crystal, symmetry, case, functional, result
(10-11) Li3In2 surface, R-3m, d_slab = 7.8 Å, AM05, work function φ 2.78 eV
(010) TlHfSe2Cl surface, P2_1/m, d_slab = 11.3 Å, HSE06, IP 5.95 eV